crystal	symmetry	system	method	calculated Eg^dir [eV]	strain-induced change in total energy [meV per atom]	uniaxial stress σ (positive in tension) [GPa]
Al₅In₂P₅Sb₂	R3m, no. 160	uniaxial ε_[11-20] = +3%, ε⊥ = 0	HSE	0.989	8.392	3.649